| crystal | case | method | remark | conduction band minimum below the vacuum level [eV] |
|---|---|---|---|---|
| SnBiSbTe4 | sheet | HSE06@PBE | - | 4.06 |
| InS | sheet, on the lattice of InSe | DFT-r2SCAN | - | 3.73 |
| W2SSe3 | isolated sheet | rSCAN | doubtful | 3.81 |
| BiSbTe3 | isolated sheet, -1.5% in-plane biaxial strain | HSE06@PBE | doubtful | 3.76 |
| Sb2SeTe2 | isolated sheet, +1% uniaxial strain along the shortest lattice vector | DFT-r2SCAN | - | 4.41 |
| In8Te2Se5S | isolated sheet | HSE06@PBE | - | 3.97 |
| BiSbSeTe2 | isolated sheet, +1.5% in-plane biaxial strain | WC | doubtful | 4.44 |
| CaSn3O4 | sheet, +3% biaxial strain in its plane | DFT-r2SCAN | doubtful | 2.87 |
| In4Te2SeS | sheet | DFT-PBE | doubtful | 4.37 |
| Ge2SSe | sheet | DFT-PBEsol | - | 3.39 |
| LaLuGeI2 | sheet, +1.2% biaxial strain in its plane | DFT-PBEsol | doubtful | 4.31 |
| InSbTe3 | isolated sheet | DFT-PBEsol | doubtful | 4.96 |
| Sn3GeSe4 | isolated sheet | DFT-PBE | doubtful | 3.44 |
| Sn2HfS5Se | isolated sheet, +2.4% in-plane biaxial strain | DFT-PBEsol | - | 5.69 |
| manganese(II) iodide (MnI2) | isolated sheet, with the lattice vectors of MgI2 | DFT-PBE | - | 4.03 |
| MoWS3Te | isolated sheet | DFT-PBEsol | doubtful | 4.33 |
| Bi4Te3Se3 | isolated sheet, +0.75% in-plane biaxial strain | r2SCAN+D3(BJ) | - | 4.83 |
| HgZnBr4 | isolated sheet, +1.2% in-plane biaxial strain | SCAN | - | 4.90 |
| Mo2Se3Te | isolated sheet | DFT-PBE | doubtful | 4.07 |
| ZrAsBr | sheet, +2.4% uniaxial strain in its plane, at right angles to a shortest lattice vector, other dimensions held | PBE0@PBE | doubtful | 2.78 |
| BiSb3Se3Te3 | isolated sheet, uniaxially strained in-plane by +1%, normal to a shortest lattice vector | DFT (LDA) | doubtful | 5.05 |
| SnHfSiGeTe8 | isolated sheet | revPBE | doubtful | 4.54 |
| Bi3SbSe6 | sheet | DFT-PBE | - | 4.99 |
| boron antimonide (BSb) | isolated sheet, +1% in-plane biaxial strain | DFT-PBEsol | - | 4.28 |